Simulation summary

crystal; system; theory; remark; result
BCl3 on the clean SrO-terminated tetragonal SrTiO3(001) surface; molecular adsorption, coverage 0.83 nm⁻²; r2SCAN+rVV10; the real surface's reconstruction is left out; "Q_Bader(adsorbate), net -0.10 e; adsorption-induced vacuum level shift 1.60 eV"
adsorbed CoCl2 on CoAl(110) (mixed Al/Co termination, CH3CH(CH2)CH3 precoverage 3.3 nm⁻²); A = 0.91 nm²; rev-vdW-DF2; -; "adsorbate net charge from Bader charge analysis -1.02 e; work function shift upon adsorption 0.77 eV; wavenumber of the stiffest harmonic adsorbate mode 369 1/cm"
RuOF4 on H-precovered Ru(0001) (11.8 H/nm²); A = 1.02 nm²; rev-vdW-DF2; -; "adsorbate net charge from Bader charge analysis -1.62 e; work function shift upon adsorption 1.26 eV; wavenumber of the stiffest harmonic adsorbate mode 603 1/cm"
EtOH adsorbed on Ge(110), with one H on each top Ge atom; molecular adsorption, coverage 0.74 nm⁻²; r2SCAN+rVV10; -; "Q_Bader(adsorbate), net -0.02 e; adsorption-induced vacuum level shift -0.07 eV"
MeOH adsorbed on Si(111), with one OH on each top Si atom; coverage 0.87 per nm², intact; r2SCAN+rVV10; an idealized termination; "Q_Bader(adsorbate), net 0.03 e; adsorption-induced vacuum level shift -0.31 eV"
TaF5 adsorbed on Si-terminated TaSi2(10-12) precovered with 13.8 H per nm²; 1.53 nm² cell; rev-vdW-DF2; -; "adsorbate net charge from Bader charge analysis -0.17 e; work function shift upon adsorption 0.48 eV; wavenumber of the stiffest harmonic adsorbate mode 680 1/cm"
C2H4 on hydroxylated monoclinic HfO2(001) with 7.6 bridging OH per nm²; molecular adsorption, coverage 0.95 nm⁻²; r2SCAN+rVV10; -; "Q_Bader(adsorbate), net 0.03 e; adsorption-induced vacuum level shift -0.11 eV"
N2H4 adsorbed on Ir(211) precovered with 1.6 acac per nm²; 1.82 nm² cell, acac: acetylacetonate; rev-vdW-DF2; "the layer rearranges into a higher form than its reference, and a lower one may exist; the layer has a lower arrangement that the search missed; the search may have missed a lower arrangement of the layer"; "adsorbate net charge from Bader charge analysis 0.35 e; work function shift upon adsorption -0.49 eV; wavenumber of the stiffest harmonic adsorbate mode 3387 1/cm"
N2H4/Mo(321) with 1.8 acac nm⁻² preadsorbed; 1.67 nm² cell, acac: acetylacetonate; rev-vdW-DF2; the layer has a lower arrangement that the search missed; "adsorbate net charge from Bader charge analysis 0.04 e; work function shift upon adsorption -0.41 eV; wavenumber of the stiffest harmonic adsorbate mode 3378 1/cm"
SiClCH3 adsorbed on Mo/Si-terminated tetragonal MoSi2(110); -; rev-vdW-DF2; -; "adsorbate net charge from Bader charge analysis -0.35 e; work function change upon adsorption at one adsorbate per 1.25 nm² -0.09 eV; wavenumber of the stiffest harmonic adsorbate mode 3026 1/cm"
SiH2I2 adsorbed on Ru/Si-terminated CsCl-type RuSi(110) precovered with 6.2 CO per nm²; A = 0.97 nm²; rev-vdW-DF2; it may split as it lands; "adsorbate net charge from Bader charge analysis 0.03 e; work function shift upon adsorption -0.25 eV; wavenumber of the stiffest harmonic adsorbate mode 1657 1/cm"
CH3N(CH3)CH2CH2 adsorbed on the (10-11) facet of Ni2Al3 with Al as the terminating layer; -; rev-vdW-DF2; -; "adsorbate net charge from Bader charge analysis -0.87 e; work function change upon adsorption at one adsorbate per 1.21 nm² -0.70 eV; wavenumber of the stiffest harmonic adsorbate mode 3034 1/cm"
Al(CH3)2 adsorbed on an aluminum-terminated Al3Ta(110) slab precovered with 17.2 fluorine atoms per nm²; A = 1.4 nm²; rev-vdW-DF2; "the surface itself rearranges; the layer rearranges into a lower form than its reference; may include a further rebuilding of the surface; the layer is metastable"; "adsorbate net charge from Bader charge analysis 0.94 e; work function shift upon adsorption -0.04 eV; wavenumber of the stiffest harmonic adsorbate mode 3027 1/cm"
CNH2 on the (101) face of Al/Cu-terminated θ-CuAl2; -; rev-vdW-DF2; -; "adsorbate net charge from Bader charge analysis -2.08 e; work function change upon adsorption at one adsorbate per 1.41 nm² -0.39 eV; wavenumber of the stiffest harmonic adsorbate mode 3334 1/cm"
Al(C2H5)Cp adsorbed on Al/Cu-terminated η2-CuAl(001) (axes b < c < a); -; rev-vdW-DF2; -; "adsorbate net charge from Bader charge analysis -1.04 e; work function change upon adsorption at one adsorbate per 1.23 nm² -0.34 eV; wavenumber of the stiffest harmonic adsorbate mode 3050 1/cm"
SiH2CH3 adsorbed on Si-terminated Mo3Si(110) precovered with 3.0 CO per nm²; 1.35 nm² cell; rev-vdW-DF2; -; "adsorbate net charge from Bader charge analysis -0.20 e; work function shift upon adsorption -0.40 eV; wavenumber of the stiffest harmonic adsorbate mode 3045 1/cm"
AsH3 over fluorinated c-In2O3(111) (bixbyite, 3.4 F_br per nm²); molecular adsorption, coverage 0.56 nm⁻²; r2SCAN+rVV10; -; "Q_Bader(adsorbate), net 0.16 e; adsorption-induced vacuum level shift -0.38 eV"
SiMe3(NMe2) adsorbed on GaN(10-10), with one NH2 on each top Ga and one H on each top N; molecular adsorption, coverage 1.01 nm⁻²; r2SCAN+rVV10; -; "Q_Bader(adsorbate), net 0.00 e; adsorption-induced vacuum level shift -0.18 eV"
MeOH adsorbed on AlN(10-10), with one NH2 on each top Al and one H on each top N; molecular adsorption, coverage 1.08 nm⁻²; r2SCAN+rVV10; -; "Q_Bader(adsorbate), net -0.07 e; adsorption-induced vacuum level shift -0.07 eV"
adsorbed cyclic C(CH2CH3)CH2CH2CH2CH2 on the CoSi2(110) surface exposing both Co and Si; -; rev-vdW-DF2; -; "adsorbate net charge from Bader charge analysis -0.55 e; work function change upon adsorption at one adsorbate per 1.21 nm² -0.59 eV; wavenumber of the stiffest harmonic adsorbate mode 3009 1/cm"
H2 adsorbed on bare Cu(100); coverage 0.99 per nm², intact; r2SCAN+rVV10; -; "Q_Bader(adsorbate), net -0.01 e; Δφ upon adsorption -0.23 eV"
Si3H8 on Si-terminated C54 TiSi2(111) with preadsorbed CH3CH(CH3)O (4.4 nm⁻²); A = 1.36 nm²; rev-vdW-DF2; "the surface itself rearranges; the layer rearranges into a lower form than its reference; an adsorbed state may be short-lived; it may split as it lands; the search may have missed a lower arrangement of the layer"; "adsorbate net charge from Bader charge analysis 0.01 e; work function shift upon adsorption 0.02 eV; wavenumber of the stiffest harmonic adsorbate mode 2165 1/cm"
SiH2Cl2 adsorbate on hydroxylated monoclinic ZrO2(-111) with surface densities of 2.3 nm⁻² terminal OH, 2.3 nm⁻² bridging OH and 2.3 nm⁻² H2O; molecular adsorption, coverage 0.75 nm⁻²; r2SCAN+rVV10; "partly dissociated, with a bond stretched by over 18%; at best metastable, as a reacted form is lower in r2SCAN+rVV10; a bond of the surface opens"; "Q_Bader(adsorbate), net 0.05 e; adsorption-induced vacuum level shift 0.19 eV"
AlH(CH3) on γ-TiAl(110), Al-terminated, precovered with Cl (8.8 nm⁻²); A = 1.37 nm²; rev-vdW-DF2; "the surface itself rearranges; the layer rearranges into a lower form than its reference; the layer has a lower arrangement that the search missed; the search may have missed a lower arrangement of the layer; may include a further rebuilding of the surface; the layer is metastable"; "adsorbate net charge from Bader charge analysis 0.81 e; work function shift upon adsorption -0.72 eV; wavenumber of the stiffest harmonic adsorbate mode 3034 1/cm"